Computed values

According to r²SCAN, rhombohedral CuTcF6 (space group R-3) (-1.5% biaxial strain in the (0001) plane) has a lattice constant a of 4.844 Å, a lattice constant c of 14.08 Å, a density of 4.794 g/cm³, a mean distance to the nearest neighbour of 1.929 Å, a shortest distance from F to its first shell of neighbours of 1.913 Å and a longest distance from F to its first shell of neighbours of 2.039 Å.

At the r²SCAN level, V2Mn4GeSi (space group P4/mmm) (P4/mmm order with 100% unlike pairs) (remark: doubtful) shows a lattice constant a of 4.014 Å, a lattice constant c of 5.680 Å, a density of 7.662 g/cm³ and a mean distance to the nearest neighbour of 2.451 Å.

According to GGA-PBEsol, orthorhombic LiAg9 (space group Pmmm) has a lattice constant a of 2.898 Å, a lattice constant b of 3.935 Å, a lattice constant c of 14.44 Å, a density of 9.861 g/cm³ and a mean distance to the nearest neighbour of 2.831 Å.

At the HSE level, rhombohedral Au3K2CsSb2 (space group R-3m) shows a lattice constant a of 6.467 Å, a lattice constant c of 21.96 Å, a density of 6.547 g/cm³ and a mean distance to the nearest neighbour of 3.077 Å.